Simulation summary

crystal  symmetry  functional  volume [Å³ per atom]
TaCrN2  Imm2  PW91  9.7